First-principles data

Calculations on ZnGeN₂ (space group No. 122) (temperature: 300) with r²SCAN+rVV10 yield a κL along c at room temperature (r2SCAN-BTE) of 73.48 W/m·K. Calculations on TaIrSi (space group No. 216) (temperature: 300) with r2SCAN meta-GGA yield a κL along c at room temperature (r2SCAN-BTE) of 49.43 W/m·K. With r2SCAN meta-GGA, we obtain for TlTaO₃ (space group No. 14) (temperature: 300) a κL along c at room temperature (r2SCAN-BTE) of 0.87 W/m·K. Calculations on CaCo₄Sn₂Sb₁₀ (space group No. 1) (temperature: 300) with r²SCAN+rVV10 yield a κL along c at room temperature (r2SCAN-BTE) of 3.92 W/m·K. With r2SCAN meta-GGA, we obtain for Ru₂ZnGa₄Ge (space group No. 84) (temperature: 300) a κL along c at room temperature (r2SCAN-BTE) of 3.92 W/m·K. Calculations on K₄In₄Ge₁₉ (space group No. 218) (temperature: 300) with r2SCAN meta-GGA yield a κL along c at room temperature (r2SCAN-BTE) of 2.77 W/m·K. Calculations on Zn₄BiSb₇ (space group No. 4) (temperature: 300) with r²SCAN+rVV10 yield a κL along c at room temperature (r2SCAN-BTE) of 5.24 W/m·K. Calculations on La₃BiThO₄Te (space group No. 129) (temperature: 300) with r2SCAN meta-GGA yield a κL along c at room temperature (r2SCAN-BTE) of 1.92 W/m·K. Calculations on ordered Ga₀.₅Al₀.₅Sb (space group No. 122) (temperature: 300) with r²SCAN+rVV10 yield a κL along c at room temperature (r2SCAN-BTE) of 40.12 W/m·K. With r2SCAN meta-GGA, we obtain for ReRu2GaGe4 (space group P-4n2) (temperature: 300) a κL along c at room temperature (r2SCAN-BTE) of 1.55 W/m·K. With r²SCAN+rVV10, we obtain for ordered NaIn₀.₅Al₀.₅Sn₂ (space group No. 4) (temperature: 300) a κL along c at room temperature (r2SCAN-BTE) of 1.17 W/m·K. Calculations on Cs₂Ag₂Cu₂TaVTe₈ (space group No. 4) (temperature: 300) with r²SCAN+rVV10 yield a κL along c at room temperature (r2SCAN-BTE) of 0.42 W/m·K.